KSr3Mg4Rh2 (Pm) by r2SCAN => density 3.04 g/cm³, cohesive energy 2.61 eV/atom, states at Fermi level 0.501 per eV per atom
LaRh4Si6 (P-6m2) by r2SCAN => density 7.13 g/cm³, cohesive energy 5.59 eV/atom, states at Fermi level 0.25 per eV per atom
CuCoS4 (P2_1/c) by r2SCAN => density 4.63 g/cm³, energy above competing phases 35 meV/atom, cohesive energy 3.72 eV/atom, states at Fermi level 0.33 per eV per atom
Bi2NbO4(AsO4) (I-4) by r2SCAN => density 7.56 g/cm³, energy above competing phases 7 meV/atom, cohesive energy 4.91 eV/atom
antifluorite Li2S by r²SCAN+rVV10 => density 1.67 g/cm³, energy above competing phases -793 meV/atom, cohesive energy 3.62 eV/atom; vs experimental value: density = 1.66 g/cm³, cohesive energy = 247.9 kcal/mol (experimental atomization energy per formula unit)
HfZr2N3 (R-3m) by r2SCAN => density 9.37 g/cm³, states at Fermi level 0.37 per eV per atom
FeSe (P4/nmm) by r2SCAN => density 5.02 g/cm³, cohesive energy 4.01 eV/atom; vs experimental value: density = 6.7 g/cm³ (300 K), cohesive energy = 707 kJ/mol (heats of formation)
Ca2AsI (R-3m) by rev-vdW-DF2 => density 3.86 g/cm³, energy above competing phases -35 meV/atom